crystal	space group	system	functional	remark	result
intermetallic TaPt2	I4/mmm	-	DFT-r2SCAN	-	lattice constant a 3.388 Å; unit cell dimension c 8.445 Å
Yb3PbO (ytterbium lead oxide)	Pm-3m	substitutional Sc impurity at the Yb site (ScYb), with 4.17% scandium	DFT-r2SCAN	doubtful	lattice constant a 4.772 Å; ⟨dNN⟩ (dopant site, 2-fold coordination) 2.241 Å; atomic volume change ΔΩ/Ω0 -1.040 %
BaHAt	P4/nmm	-	DFT-r2SCAN	-	lattice constant a 4.792 Å; unit cell dimension c 8.098 Å
HfP2S6	Fdd2	substitutional Te impurity at the P site (TeP), substituted fraction x = 1/8	DFT-r2SCAN	-	lattice constant a 8.343 Å; unit-cell parameter b 12.39 Å; unit cell dimension c 21.46 Å; ⟨dNN⟩ (dopant site, 4-fold coordination) 2.547 Å; atomic volume change ΔΩ/Ω0 10.36 %
intermetallic AuCu2Zn	P4/mmm	substitutional In impurity at the Zn site (InZn), substituted fraction x = 1/8	DFT-r2SCAN	-	lattice constant a 3.837 Å; unit cell dimension c 3.742 Å; ⟨dNN⟩ (dopant site, 12-fold coordination) 2.758 Å; atomic volume change ΔΩ/Ω0 1.771 %
intermetallic FeCo3Ga2	P4/mmm	-	DFT-PBEsol	-	lattice constant a 2.840 Å; unit cell dimension c 8.434 Å
Ni3AuO (nickel gold oxide)	Pm-3m	-	DFT-r2SCAN	-	lattice constant a 3.832 Å
intermetallic BaZn2Bi2	I4/mmm	substitutional P impurity at the Bi site (PBi), with 25% phosphorus	DFT-r2SCAN	-	lattice constant a 4.993 Å; unit cell dimension c 10.62 Å; ⟨dNN⟩ (dopant site, 4-fold coordination) 2.623 Å; atomic volume change ΔΩ/Ω0 -7.120 %
intermetallic NbPd4	I4/m	-	DFT-r2SCAN	-	lattice constant a 6.296 Å; unit cell dimension c 3.847 Å
PtSSe	Cm	I substituting for Se (site 3 of 4), 25% I	r²SCAN+D3(BJ)	-	lattice constant a 22.70 Å; unit-cell parameter b 3.680 Å; unit cell dimension c 6.302 Å; ⟨dNN⟩ (dopant site, 3-fold coordination) 2.794 Å; atomic volume change ΔΩ/Ω0 5.426 %
BaLaO (barium lanthanum oxide)	P4/nmm	-	DFT-r2SCAN	-	lattice constant a 4.208 Å; unit cell dimension c 13.68 Å
Al3PAsSb	C2221	-	DFT-r2SCAN	-	lattice constant a 5.785 Å; unit-cell parameter b 17.24 Å; unit cell dimension c 5.773 Å; ρ 3.560 g/cm³; average nearest-neighbor distance 2.445 Å; minimum distance between any two atoms 2.389 Å
Sc6BiO12 (scandium bismuth oxide)	R-3	-	DFT-r2SCAN	-	lattice constant a 9.409 Å; unit cell dimension c 8.755 Å; ρ 4.978 g/cm³; average nearest-neighbor distance 2.066 Å; minimum distance between any two atoms 2.058 Å
Na3TeF	R-3m	substitutional Sb impurity at the Te site (SbTe), substituted fraction x = 1/7	DFT-r2SCAN	-	lattice constant a 6.603 Å; unit cell dimension c 8.081 Å; ⟨dNN⟩ (dopant site, 12-fold coordination) 3.317 Å; atomic volume change ΔΩ/Ω0 0.653 %
intermetallic Fe2CoNi4	R3m	-	DFT-PBEsol	-	lattice constant a 2.458 Å; unit cell dimension c 42.49 Å; ρ 9.083 g/cm³; average nearest-neighbor distance 2.458 Å; minimum distance between any two atoms 2.458 Å
CeTeF	P4/nmm	-	DFT-PBEsol	-	lattice constant a 4.148 Å; unit cell dimension c 7.575 Å; ρ 7.304 g/cm³; average nearest-neighbor distance 2.768 Å; mean interatomic distance between tellurium and its 13 nearest neighbouring atoms 3.403 Å
Pt3Au2	P-3m1	Cu substituting for Au, 1 in 14	DFT-r2SCAN	-	lattice constant a 2.787 Å; unit cell dimension c 11.88 Å; ⟨dNN⟩ (dopant site, 12-fold coordination) 2.790 Å; atomic volume change ΔΩ/Ω0 -0.928 %
RbScGeBr6	P312	-	DFT-PBEsol	-	lattice constant a 7.005 Å; unit cell dimension c 7.555 Å; ρ 3.530 g/cm³; average nearest-neighbor distance 2.738 Å; minimum distance between any two atoms 2.637 Å
InSb2Te4	C2/m	-	rev-vdW-DF2	-	lattice constant a 7.577 Å; unit-cell parameter b 4.347 Å; unit cell dimension c 13.73 Å; ρ 6.482 g/cm³; average nearest-neighbor distance 3.070 Å; mean interatomic distance between tellurium and its 3 nearest neighbouring atoms 3.079 Å
intermetallic Ba3SrPt3	R-3	-	DFT-r2SCAN	-	lattice constant a 9.464 Å; unit cell dimension c 18.42 Å
Co6PdNi	P3m1	-	DFT-r2SCAN	-	lattice constant a 2.532 Å; unit cell dimension c 16.30 Å; ρ 9.521 g/cm³; average nearest-neighbor distance 2.457 Å; minimum distance between any two atoms 2.423 Å
PdAuNiSn2	P3m1	-	DFT-r2SCAN	-	lattice constant a 4.384 Å; unit cell dimension c 10.94 Å; ρ 10.94 g/cm³; average nearest-neighbor distance 2.643 Å; minimum distance between any two atoms 2.544 Å
Cd4SnGeO8	C2/m	-	DFT-HSE06	-	lattice constant a 11.23 Å; unit-cell parameter b 6.360 Å; unit cell dimension c 6.267 Å
NiSi	Pmmn	Co substituting for Si, 25% Co	DFT-PBEsol	-	lattice constant a 2.533 Å; unit-cell parameter b 3.482 Å; unit cell dimension c 4.865 Å; ⟨dNN⟩ (dopant site, 6-fold coordination) 2.447 Å; atomic volume change ΔΩ/Ω0 -5.243 %
Ti4CuGaN2 (titanium copper gallium nitride)	P-6m2	substitutional Co impurity at the Cu site (CoCu), substituted fraction x = 1/4	DFT-r2SCAN	-	lattice constant a 2.974 Å; unit cell dimension c 13.07 Å; ⟨dNN⟩ (dopant site, 12-fold coordination) 2.807 Å; atomic volume change ΔΩ/Ω0 -0.951 %
RbCrS2O8	P-3	substitutional H impurity at the O site (HO) (4-fold site), substituted fraction x = 1/24	DFT-r2SCAN	-	lattice constant a 4.897 Å; unit cell dimension c 8.084 Å; mean shortest interatomic distance from the doping site 1.352 Å; atomic volume change ΔΩ/Ω0 0.479 %
intermetallic TiIrPt	P63/mmc	-	DFT-r2SCAN	-	lattice constant a 4.361 Å; unit cell dimension c 5.438 Å; ρ 16.13 g/cm³; average nearest-neighbor distance 2.585 Å; minimum distance between any two atoms 2.518 Å
KMgAgSe2 (potassium magnesium silver selenide)	C2/m	substitutional Ga impurity at the Mg site (GaMg), substituted fraction x = 1/6	DFT-r2SCAN	-	lattice constant a 6.217 Å; unit-cell parameter b 14.22 Å; unit cell dimension c 6.316 Å; ⟨dNN⟩ (dopant site, 4-fold coordination) 2.626 Å; atomic volume change ΔΩ/Ω0 0.607 %
Cd2HgSeTe2	Cmc21	substitutional Cl impurity at the Se site (ClSe), substituted fraction x = 1/6	DFT-r2SCAN	-	lattice constant a 13.67 Å; unit-cell parameter b 7.942 Å; unit cell dimension c 7.472 Å; ⟨dNN⟩ (dopant site, 4-fold coordination) 3.035 Å; atomic volume change ΔΩ/Ω0 1.898 %
intermetallic Ir3Rh2	I4/mmm	substitutional Cu impurity at the Rh site (CuRh), substituted fraction x = 1/10	DFT-r2SCAN	-	lattice constant a 2.699 Å; unit cell dimension c 19.16 Å; ⟨dNN⟩ (dopant site, 12-fold coordination) 2.708 Å; atomic volume change ΔΩ/Ω0 -0.392 %
YMnGe (yttrium manganese germanide)	Pnma	substitutional Fe impurity at the Mn site (FeMn), substituted fraction x = 1/8	DFT-PBEsol	-	lattice constant a 6.939 Å; unit-cell parameter b 4.073 Å; unit cell dimension c 7.783 Å; ⟨dNN⟩ (dopant site, 4-fold coordination) 2.540 Å; atomic volume change ΔΩ/Ω0 -0.709 %
La6GaSb2 (lanthanum gallium antimonide)	-	(10-10) film, thickness t ≈ 15 Å (ordered-cell indices)	DFT-PBEsol	-	lattice constant a 4.373 Å; unit-cell parameter b 8.514 Å; average nearest-neighbor distance 3.157 Å; thickness excluding van der Waals radii 12.93 Å